First-principles data

Compound  Space group  System  Theory  Remark  Result
3C-SiC  #216  point defect Mn_Si, 3C polytype, charge 0, spin 3/2, about Cs symmetry, nucleus: Si with 4 C at 1.88 to 1.89 Å, 3.08 Å from the atom with the most spin, mean of 2 alike  HSE  the isotropic part lacks core polarization  smallest-magnitude principal value of the ²⁹Si hyperfine tensor -8.83 MHz; median-magnitude eigenvalue of A(²⁹Si) -9.00 MHz; ²⁹Si HF tensor principal value Aii (largest in magnitude) -11.2 MHz
fluorinated (-111) face of monoclinic-phase HfO2 carrying 18.3 fluorine atoms per square nanometer  -  C atom (bonded to 3 H and C) of intact adsorbed BuSH, adsorption density 0.76 nm⁻²  r2SCAN ΔSCF on r2SCAN+rVV10 geometries  not checked against measurements; the surface is metastable, as it has a lower form; a bond of the surface opens  core-level C 1s binding-energy shift (relative to C bonded to 3 H and C in gaseous BuSH) -0.31 eV; initial-state part of the C 1s shift (relative to C bonded to 3 H and C in gaseous BuSH) 0.54 eV; final-state (screening) part of the C 1s shift (relative to C bonded to 3 H and C in gaseous BuSH) -0.85 eV